Simulation summary

PBEsol predicts that intermetallic RuPtAl2 in #123 has a Drude plasma energy (along c) of 5.056 eV, a resistivity times mean free path, ρλ (mean over directions) of 19.86 10⁻¹⁶ Ω m², a resistivity times mean free path, ρλ (in the basal plane) of 21.00 10⁻¹⁶ Ω m², a resistivity times mean free path, ρλ (along c) of 17.91 10⁻¹⁶ Ω m², a Poisson's ratio (Hill average) of 0.279 and a longitudinal speed of sound in a polycrystal of 5.854 km/s. PBEsol predicts that intermetallic BaLuPd2Ga2 in #164 (remark: doubtful) has a Drude plasma energy (along c) of 2.866 eV. r2SCAN predicts that Ti2CAs in #166 (remark: doubtful) has a Drude plasma energy (along c) of 1.594 eV and a resistivity times mean free path, ρλ (along c) of 72.20 10⁻¹⁶ Ω m². PBEsol gives BaPdAlGa in R3m (remark: doubtful) a Drude plasma energy (along c) of 3.013 eV and a resistivity times mean free path, ρλ (along c) of 17.34 10⁻¹⁶ Ω m².